Computed values

Task: estimate the rVV10 result for a 2D form of monoclinic ordered NbMoS<sub>1.5</sub>Se<sub>2.5</sub> (Cm) (2-layer-thick film).
Answer: cleavage energy 0.5 J/m²

Q: What does r²SCAN give for a neutral Pt vacancy (next to 2 Ag, 8 Pt and 2 Zr) in ZrPt6Ag (P4/mmm) (32-atom cell)?
A: The density of states within about 0.4 eV of the Fermi level is 0.724 states/eV per atom.

Task: estimate the GGA-PBEsol result for monoclinic ScBi<sub>2</sub>AlO<sub>6</sub> (P2<sub>1</sub>/c).
Answer: shortest distance between two atoms 1.924 Å

Q: What does r²SCAN give for the tetragonal La<sub>3</sub>Zn<sub>2</sub>(001) surface (I4/mmm) (film thickness 9.5 Å)?
A: The surface energy is 0.7 J/m².

Task: estimate the HISS result for the (010) surface of Cd2HgSe2Te (Cm) (8.8 Å film).
Answer: ionization potential 6.2 eV

Task: estimate the r²SCAN result for a substitutional Cr impurity at the Sn site (Cr<sub>Sn</sub>) in A15 V<sub>3</sub>Sn (site fraction 1/8).
Answer: density of states within about 0.4 eV of the Fermi level 1.173 states/eV per atom

Q: What does r²SCAN give for neutral Si on the Te site (SiTe) in tetragonal Mg<sub>2</sub>SiTe<sub>4</sub> (I-42m) (supercell of 56 atoms)?
A: The mean outward shift of the defect site's first shell of neighbours is -0.103 Å and the largest shift of a host atom is 0.971 Å.

Task: estimate the HSE result for a substitutional Hf impurity at the W site (HfW) in scheelite-type barium tungstate (site fraction 1/8).
Answer: calculated widest gap near the Fermi level 4.341 eV, calculated gap between filled and empty levels 0.000 eV, net spin moment of the cell 2 μB and largest spin moment on one atom 0.461 μB

Task: estimate the r²SCAN result for orthorhombic Rb<sub>2</sub>Ag<sub>2</sub>HfTe<sub>4</sub> (C222).
Answer: volume 35 Å³ per atom

Q: What does optPBE-vdW give for monoclinic dysprosium niobate (C2/c)?
A: The net moment is 0.8 μB per atom.

Task: estimate the HSE result for a substitutional Br impurity at the B site (BrB) (5-fold site) in orthorhombic magnesium tetraboride (Pnma) (site fraction 1/32).
Answer: substitution energy 5.7 eV

Q: What does PET-MAD-S 1.6+D3(BJ) (machine-learned potential) give for orthorhombic Ba<sub>2</sub>CaS<sub>3</sub> (Immm)?
A: The volume is 29 Å³ per atom.

Task: estimate the BLYP result for the orthorhombic Ta<sub>3</sub>W<sub>2</sub>Mo<sub>3</sub>(100) surface (Immm) (film thickness 8.0 Å) (remark: doubtful: it includes the strain energy of another functional's geometry).
Answer: surface energy 2.9 J/m²

Q: What does HISS give for Bi substituting for Se (site 2 of 4) in SiSe2 (P21/c) (1 in 16) (remark: doubtful)?
A: The calculated widest gap near the Fermi level is 1.362 eV.
Experimentally, undoped SiSe2 (phase not stated) has a band gap of 2.4 eV.

Task: estimate the HSE result for Ga substituting for Si in BaZnSi (P63/mmc) (25% Ga).
Answer: density of states within about 0.4 eV of the Fermi level 0.313 states/eV per atom

Task: estimate the HSE06@PBE result for neutral Sn on the Ge site (SnGe) (site 2 of 5) in orthorhombic ordered Sn<sub>0.1</sub>Si<sub>0.4</sub>Ge<sub>0.5</sub> (Imm2) (supercell of 30 atoms).
Answer: calculated widest gap near the Fermi level 0.787 eV and calculated gap between filled and empty levels 0.787 eV

Task: estimate the r²SCAN result for the tetragonal ThCuPO(100) surface (P4/nmm) (film thickness 7.7 Å).
Answer: mean distance to the nearest neighbour 2.272 Å, distance between the film's outermost nuclei 6.014 Å and shortest distance between two atoms 2.231 Å

Q: What does optB88-vdW give for a substitutional Zn impurity at the Nb site (ZnNb) in 2H-niobium disulphide (site fraction 1/8) (remark: doubtful: the cells may differ in a second way, such as a distortion that only some of them made, so their differences needn't come from the stated change)?
A: The density of states within about 0.4 eV of the Fermi level is 0.616 states/eV per atom.

Task: estimate the r²SCAN result for a neutral O-site vacancy (VO) (next to 1 Ca, 3 O and 3 Rh) in rhombohedral Ca<sub>2</sub>Rh<sub>3</sub>AgO<sub>8</sub> (R3m) (supercell size: 56 atoms, reference: pure elements).
Answer: defect formation energy 3.4 eV

Q: What does rVV10 give for a 2D form of hexagonal TeAsCl (P6<sub>3</sub>mc) (1 layer thick)?
A: The mean electron mass is 0.16 electron masses.

Q: What does rev-vdW-DF2 give for 1T''-vanadium ditelluride (C2/m)?
A: The density of states within about 0.4 eV of the Fermi level is 0.676 states/eV per atom.

Q: What does GGA-PBEsol give for orthorhombic Mg<sub>2</sub>MnGaN<sub>4</sub> (Pmn2<sub>1</sub>)?
A: The shear modulus (Hill average) is 60.47 GPa, the Young's modulus (Hill average) is 159.9 GPa, the largest spin moment on one atom is 1.546 μB, the Poisson's ratio (Hill average) is 0.323, the longitudinal speed of sound in a polycrystal is 7.519 km/s and the transverse speed of sound in a polycrystal is 3.848 km/s.

Q: What does r²SCAN give for Pd substituting for Au in TiAu2Cu (P4/mmm) (1 in 16)?
A: The substitution energy is -0.2 eV.

Task: estimate the vdW-DF3-opt2 result for monoclinic ordered Cd<sub>0.2</sub>Hg<sub>0.2</sub>Mg<sub>0.1</sub>Zn<sub>0.5</sub>Se (Pm).
Answer: calculated band gap 0.2 eV

Task: estimate the r²SCAN result for a substitutional I impurity at the Se site (ISe) (site 2 of 2) in rhombohedral Y<sub>8</sub>GaSe<sub>4</sub>S<sub>3</sub> (R-3m) (site fraction 1/8).
Answer: lattice constant a 8.044 Å, lattice constant c 20.18 Å, mean distance from the doped site to its 6 nearest neighbours 3.137 Å and change in volume per atom 1.554 %

Q: What does r²SCAN give for LaY3Te4O4 (C2)?
A: The volume is 22 Å³ per atom.

Task: estimate the r²SCAN result for a neutral Ti-site vacancy (VTi) in tetragonal TiMo<sub>7</sub> (P4/mmm) (supercell of 32 atoms).
Answer: mean outward shift of the defect site's first shell of neighbours -0.040 Å and largest shift of a host atom 0.040 Å

Q: What does SCAN give for cubic BaPbHfZrO<sub>6</sub> (F-43m)?
A: The calculated band gap is 3.3 eV.

Q: What does r²SCAN give for rhombohedral Ru<sub>2</sub>PtAg (R3m)?
A: The energy of formation is 0.1 eV per atom.

Q: What does MACE-MPA-0 (machine-learned potential) give for the (010) surface of Y2ScN3 (Immm) (4.8 Å film)?
A: The surface energy is 0.9 J/m².

Q: What does r²SCAN+D3(BJ) give for a neutral Se-site vacancy (VSe) in trigonal ordered NbS<sub>0.5</sub>Se<sub>0.5</sub>Te (P3m1) (supercell size: 24 atoms, reference: pure elements) (remark: doubtful: the cells may differ in a second way, such as a distortion that only some of them made, so their differences needn't come from the stated change)?
A: The defect formation energy is 2.6 eV.

Q: What does r²SCAN give for trigonal TiMoSi (P31m)?
A: The density of states within about 0.4 eV of the Fermi level is 0.786 states/eV per atom.